Computed values

| Formula | System | Method | Remark | Result |
|---|---|---|---|---|
| CHNC(CH3)NC* dissociation into CH3C(N)NC* and CH* on the Al/Co-terminated CoAl(110) surface | - | RPBE//rev-vdW-DF2 | not checked against measurements; the program warned about an electronic state | reaction energy for separately adsorbed reactants and products -0.55 eV |
| bare Si(100), with buckled dimers (p(2×2)) | reaction HfCl3* → HfCl2* + Cl* (further dissociation; following HfCl4 → HfCl3* + Cl*; the grafted Hf is bonded to two Si of the surface), 1.18 nm² surface cell | HSE06-D3(BJ)//r2SCAN+rVV10 | not checked against measurements | reaction energy (ΔE_rxn) -0.18 eV; energy of reaction to the product, lowest-energy site found -0.30 eV |
| the reaction RuO3(OH)* → RuO4* + H* on Ru(10-15) | - | RPBE//rev-vdW-DF2 | this method puts whole depositions too far uphill | reaction energy for separately adsorbed reactants and products -0.10 eV |
| the reaction NHNH* → NHN* + H* on Cu(111) | - | optB88-vdW//rev-vdW-DF2 | not checked against measurements | reaction energy for separately adsorbed reactants and products 0.35 eV |
| elementary step HI* → H* + I* on O/Mo(110) (O precoverage 10.7 nm⁻²) | surface cell area 1.12 nm² | RPBE//rev-vdW-DF2 | not checked against measurements; the layer rearranges into a lower form than its reference; the layer has a lower arrangement that the search missed | reaction energy for separately adsorbed reactants and products -1.52 eV |
| decomposition of adsorbed Rh(cyclo[C(CH2)CHCHCHCH])(1,3-cyclohexadiene) to adsorbed Rh(1,3-cyclohexadiene) and adsorbed cyclo[C(CH2)CHCHCHCH] on the (111) surface of rhodium | chd: 1,3-cyclohexadiene | r2SCAN+rVV10//rev-vdW-DF2 | this method puts whole depositions too far uphill; the slab's lower magnetic state isn't used | reaction energy for separately adsorbed reactants and products -0.23 eV |
| clean (110) facet of W | reaction Hf(MeCp)2Me(OMe) → Hf(MeCp)2(OMe)* + Me* (Hf(MeCp)2Me(OMe) = methoxo(methyl)bis(methylcyclopentadienyl)hafnium), 1.13 nm² supercell | r2SCAN+rVV10 | not checked against measurements | reaction energy before product desorption, relative to the separated reactants, with the surface annealed -4.38 eV |
| SiH3N(C(CH3)(NCH3))(CH3)* → Me-amd* + SiH3* on Si-terminated RhSi(011) (MnP-type, b < a < c) | Me-amd: N,N'-dimethylacetamidinate | rev-vdW-DF2 | not checked against measurements | reaction energy for separately adsorbed reactants and products -1.13 eV |
| SiOCH model surface of methylated a-SiO2 (2.8 Si-CH3/nm², 1.4 OH/nm²) | reaction O-H* + Ru(EtCp)2 → O-Ru(EtCp)* + EtCpH (Ru(EtCp)2 = bis(ethylcyclopentadienyl)ruthenium) at a full inhibitor layer of benzoic acid (bound by PhCOOH + OH* → C7H5O2* + H2O; 0.7 per nm²), 1.45 nm² supercell | HSE06-D3(BJ)//r2SCAN+rVV10 | not checked against measurements; one patch of a glass that a learned potential made; the slab may have a lower form | reaction energy from the separated reactants to the adsorbed products 1.15 eV |
| clean (111) facet of Ir | reaction Ru(tmm)(CO)3 → Ru(tmm)(CO)2* + CO* (Ru(tmm)(CO)3 = tricarbonyl(trimethylenemethane)ruthenium), 1.02 nm² supercell | RPBE//r2SCAN+rVV10 | not checked against measurements | reaction energy before product desorption, relative to the separated reactants, with the surface annealed -1.67 eV |
| loss of one F atom from adsorbed PF3 to the surface, forming PF2* and F*, on Al-terminated RuAl(100) | - | RPBE//rev-vdW-DF2 | not checked against measurements; an adsorbate has partly split | reaction energy for separately adsorbed reactants and products -0.63 eV |
| the reaction HCO* → CH* + O* on Si-terminated hexagonal MoSi2(10-11) | - | rev-vdW-DF2 | not checked against measurements | reaction energy for separately adsorbed reactants and products -1.00 eV |